DFT results

r2SCAN predicts that interstitial silver atom at a 30° Shockley partial dislocation in Si (Fd-3m, No. 227) (Burgers vector 1/6⟨112⟩, line along ⟨110⟩, glide plane (111), core structure: glide set, with its core atoms paired along the line, one defect per 15.4 Å of line) has a shortest bond length of Ag at the dislocation core in the +1 charge state of 2.68 Å, a net atomic charge of Ag at the dislocation core from Löwdin population analysis, charge state +1 of 0.74 e, a lowest-energy site to core center distance (q = +1) of 0.9 Å and a ΔV/V (Voronoi) of its most favorable site in the clean core (q = +1) of 3.6 %. PBEsol predicts that Ag solute substituting for Cu at the 60° dislocation with Burgers vector 1/2⟨110⟩ in Cu (Fm-3m, No. 225) (1/2⟨110⟩(111) slip system, dislocation line along ⟨110⟩, one defect every 7.6 Å along the dislocation) has a nearest-neighbor distance of Ag in the bulk of 2.56 Å and a Löwdin atomic charge on Ag (bulk) of 0.20 e.